{"formula": "CaPb2SnTe4", "sg": "P2/m, monoclinic", "case": "+2.4% strain along [001], no Poisson relaxation", "xc": "GGA-PBEsol", "lowest zone-center optical phonon frequency (negative if imaginary) [cm-1]": 15.77}